Simulation summary

* HfSSe (P21/m), sheet, 1 layer: HSEsol calculated band gap Eg 1.4 eV